Calculated properties

HfRuFeGa (F-43m, no. 216)
functional: PBEsol
E_f: -0.42 eV atom⁻¹

WMo2Ge6(010) surface (Immm, no. 71), t_film = 12.3 Å
functional: HSE06
remark: doubtful: it includes the strain energy of another functional's geometry
surface energy γ: 1.82 J m⁻²

ordered Ga0.75Al0.25P (P-1, no. 2), neutral P self-interstitial, 32 atoms per supercell
functional: LDA
remark: doubtful
net spin magnetisation per cell: 0.000 μB
largest on-site spin moment: 0.000 μB

MgY2Ag, (110) film, about 10 Å thick
functional: optB88-vdW
density of states N(E) averaged over approximately E_F ± 0.2 eV: 1.073 states/eV per atom

CrCoAl5 (P4/mmm, no. 123), neutral missing Cr atom, 28 atoms per supercell
functional: PBEsol+DMFT
highest long-lived on-site d-electron moment in the paramagnetic (PM) phase: 2.566 μB
largest instantaneous d-shell moment m_inst: 3.065 μB

SrCrMn2F8(100) surface (Cmmm, no. 65), t_film = 3.5 Å
functional: HSE06
remark: not the ground state
VBM depth below vacuum: 4.13 eV

K4W2OCl10 (I4/mmm, no. 139), neutral missing K atom (10-fold site), 34 atoms per supercell
functional: PBEsol
density of states N(E) averaged over approximately E_F ± 0.4 eV: 0.615 states/eV per atom

BaIr2GaSn (P4/nmm), neutral Sn-on-Ir antisite (4-fold site), 30-atom cell
functional: BEEF-vdW
density of states N(E) averaged over approximately E_F ± 0.4 eV: 0.552 states/eV per atom

Ti5Nb4 (Fmmm)
functional: r²SCAN
crystal density: 6.458 g cm⁻³
mean nearest-neighbor separation: 2.775 Å
a-axis lattice constant: 4.555 Å
b-axis lattice constant: 9.882 Å
lattice parameter c: 13.96 Å
average distance between Ti and its 8 nearest neighbours: 2.843 Å

Hf2TaSe3Te3 (Cm, no. 8), neutral Ta on the Hf site (next to 2 Se and 4 Te), 27-atom host supercell, chemical potentials taken from the elemental phases
functional: rVV10
formation enthalpy: 1.72 eV

AuAgIn4(101) surface (P4/mmm, no. 123), t_film = 15.1 Å
functional: HSE06
calculated electronic band gap: 0.00 eV

UOSe (uranium oxyselenide) (P4/nmm, no. 129), (100) surface, t_film = 7.6 Å
functional: MS0
largest on-site spin moment: 2.255 μB

Ga2TeSe (C2/m), sheet, 3 layers
functional: MS0
remark: doubtful
electron effective mass m*: 0.21 m₀

Sc6Zn2CS (C2/m)
functional: HSE06
density of states N(E) averaged over approximately E_F ± 0.4 eV: 0.604 states/eV per atom
arithmetic mean of the Voigt and Reuss shear moduli: 48.22 GPa
aggregate Young's modulus Y (VRH): 120.3 GPa
maximum zone-centre vibrational frequency of the computational cell: 486.8 cm^-1
Poisson's ratio (Voigt–Reuss–Hill average): 0.247
isotropic aggregate V_P: 6.114 km s⁻¹

ordered In0.4Ga0.6As0.6Sb0.4 (I-4m2, no. 119)
functional: r²SCAN
a-axis lattice constant: 4.269 Å
lattice parameter c: 30.14 Å

antiperovskite Yb3SnO (Pm-3m)
functional: BEEF-vdW
density of states N(E) averaged over approximately E_F ± 0.4 eV: 0.067 states/eV per atom

LiSrP (Pnma, no. 62)
functional: PBEsol
v_t (polycrystal): 3.104 km s⁻¹
elastic-constant Debye temperature T_D: 370.4 K

orthorhombic potassium niobium oxide, Ba substitutional on K, 1-in-6 replacement
functional: r²SCAN
energy of substitution: -2.13 eV

SrLa2Sn2 (P4/mbm, no. 127)
functional: MACE-MPA-0 (machine-learned potential)
C44: 15.47 GPa
Poisson's ratio (Voigt–Reuss–Hill average): 0.287
isotropic aggregate V_P: 3.239 km s⁻¹
v_t (polycrystal): 1.769 km s⁻¹
elastic-constant Debye temperature T_D: 180.4 K

LaPtGe3(100) surface (I4mm, no. 107), t_film = 4.5 Å
functional: WC
density of states N(E) averaged over approximately E_F ± 0.2 eV: 0.482 states/eV per atom

Na2ThAg2Se4 (C2/m, no. 12)
functional: HSE06
V/N: 25.7 Å³/atom

H2PbAlO2F3 (P-1), N substituting for O (3-fold site), 1 in 8
functional: HSE06
calculated widest DOS gap near the Fermi level E_F: 3.194 eV
calculated energy gap between occupied and unoccupied states: 3.194 eV
net spin magnetisation per cell: 1 μB

CrCo3 (I4/mmm, no. 139)
functional: PBEsol
remark: doubtful
density of states N(E) averaged over approximately E_F ± 0.2 eV: 1.230 states/eV per atom
mean carrier speed at the Fermi energy: 2.444 10⁵ m/s
spin polarisation near the Fermi level: -21.42 %
arithmetic mean of the Voigt and Reuss shear moduli: 149.8 GPa
aggregate Young's modulus Y (VRH): 370.2 GPa
C11: 360.2 GPa

MnP-type platinum silicide(110) surface, t_film = 6.1 Å
functional: HISS
calculated electronic band gap: 0.00 eV
experiment: bulk PtSi (B31, Pnma): band gap = 0 eV (a metal, no gap)